Simulation summary

Crystal & Space group & System & Functional & Remark & Formation energy [eV] \\
\hline
GaPdCoTi & I-4m2 & point defect V_Ti×, pure-element reservoirs, 32-atom supercell & HSE06 & doubtful: it includes the strain energy of another functional's geometry & 2.91 \\
Ti3Pd4 & R-3 & neutral Ti-on-Pd antisite (14-fold site), 28-atom cell, Pd-rich & WC & doubtful: it includes the strain energy of another functional's geometry & 2.26 \\
ordered Zr0.5Ti0.5N & I41/amd & point defect Ti_Zr×, pure-element reservoirs, 32-atom supercell & r2SCAN+SOC & - & 0.01 \\
lutetium pyrosilicate & P21/m & point defect V_O× (site 3 of 5), pure-element reservoirs, 44-atom supercell & r2SCAN+rVV10 & - & 6.00 \\
copper germanium telluride & Fdd2 & point defect V_Ge×, pure-element reservoirs, 24-atom supercell & r2SCAN+SOC & doubtful: it includes the strain energy of another functional's geometry & 0.93 \\
Al2Ru3La5 & I213 & point defect V_Al×, pure-element reservoirs, 40-atom supercell & PBEsol & - & 1.87 \\
Mo3Ta3Hf2C8 & P1 & point defect V_Ta× (site 3 of 3), pure-element reservoirs, 32-atom supercell & BEEF-vdW & doubtful: it includes the strain energy of another functional's geometry & 4.04 \\
In2CuS2Se2 & C2 & point defect Se_Cu×, pure-element reservoirs, 35-atom supercell & PBEsol & - & 1.18 \\
Zr6Ti12O & R-3m & neutral H interstitial, 38-atom cell, from the pure elements & HSE06 & doubtful: it includes the strain energy of another functional's geometry & -0.53 \\
Hg3Cd3SeTe5 & P1 & point defect V_Cd× (site 3 of 3), pure-element reservoirs, 24-atom supercell & LDA & doubtful: it includes the strain energy of another functional's geometry & 2.68 \\
GeBi2Se4 & R-3m & point defect Ge_Bi×, biaxial ε_∥ = +0.8%, (0001) plane in the ordered lattice's basis, cell size 28 atoms, μ_i at pure-element values & BEEF-vdW & doubtful: it includes the strain energy of another functional's geometry & -0.56 \\
CuPdZrMg & F-43m & point defect Pd_Mg×, pure-element reservoirs, 32-atom supercell & MS1 & doubtful: it includes the strain energy of another functional's geometry & 0.16 \\
NaAlSi & P4/nmm & neutral Na vacancy, 24-atom cell, from the pure elements & PET-OMAD-S (machine-learned potential) & - & 1.00 \\
Pb2MgS2Se & I4/mmm & point defect V_Mg×, pure-element reservoirs, 30-atom supercell & PET-OMat-S (machine-learned potential) & - & 3.18 \\
TaZr2HfN4 & P3m1 & point defect V_Zr× (site 2 of 2), pure-element reservoirs, 32-atom supercell & PBEsol & - & 3.99 \\
Ta2Nb4As3P3 & Imm2 & neutral Ta vacancy (next to 2 As and 4 P), 48-atom cell, from the pure elements & mBEEF & doubtful: it includes the strain energy of another functional's geometry & 3.85 \\
Nb10Si6C & P-31m & point defect V_Nb× (site 2 of 3), pure-element reservoirs, 34-atom supercell & PET-OMAD-S (machine-learned potential) & - & 1.79 \\
Mg3NiIn3Ge2 & P31m & neutral In vacancy, 27-atom cell, from the pure elements & HSE06 & doubtful: it includes the strain energy of another functional's geometry & 1.00 \\
Al3Ag4 & Immm & point defect N_i×, 35-atom host supercell, Ag-rich regime & PBEsol & - & 0.25 \\
In5GaP3As3 & Cm & neutral Ga-on-P antisite (site 1 of 3), 36-atom cell, from the pure elements & vdW-DF-C09 & doubtful: it includes the strain energy of another functional's geometry & 1.91 \\
ZnHg2CdS4 & R3m & point defect V_S× (next to 1 Hg and 3 Zn), pure-element reservoirs, 32-atom supercell & PBEsol+D3(BJ) & doubtful: it includes the strain energy of another functional's geometry & 3.27 \\
TcRb2F6 & P-3m1 & point defect Rb_i×, pure-element reservoirs, 27-atom supercell & r2SCAN & - & -0.08 \\
YNbN2 & Pnma & neutral N vacancy (next to 2 Nb), 32-atom cell, from the pure elements & HSE06 & doubtful: it includes the strain energy of another functional's geometry & 3.08 \\
Al4InCuO8 & F-43m & point defect V_O× (next to 3 Al and 1 Cu), pure-element reservoirs, 28-atom supercell & r2SCAN+D4 & - & 5.43 \\
InFrO2 & I-42d & point defect V_O×, pure-element reservoirs, 32-atom supercell & HSE06 & doubtful: it includes the strain energy of another functional's geometry & 3.04 \\
TiCa2O4 & Fddd & point defect Xe_i×, pure-element reservoirs, 28-atom supercell & r2SCAN+rVV10 & doubtful: it includes the strain energy of another functional's geometry & 4.12 \\
Mn2Cl2BrI & Cm & point defect V_Cl× (site 2 of 2), pure-element reservoirs, 24-atom supercell & PET-OMat-S (machine-learned potential) & doubtful: it includes the strain energy of another functional's geometry & 3.20 \\
Bi2PtSc6 & P31m & point defect Pt_Bi×, pure-element reservoirs, 27-atom supercell & r2SCAN & - & -0.54 \\
Na2AcBiSe4 & P2/m & neutral Na-on-Bi antisite, 32-atom cell, from the pure elements & r2SCAN & - & 1.02 \\
Al5CuTi4 & P3m1 & point defect V_Al× (site 4 of 5), pure-element reservoirs, 40-atom supercell & r2SCAN & - & 2.27 \\
Nb4Ba5LiO15 & R-3m & point defect V_O× (site 2 of 3), pure-element reservoirs, 25-atom supercell & r2SCAN & - & 5.94 \\
Sr2PtZn3Ge4 & P-4m2 & neutral Pt-on-Ge antisite (site 1 of 3), 30-atom cell, from the pure elements & MACE-MPA-0 (machine-learned potential) & - & -0.88 \\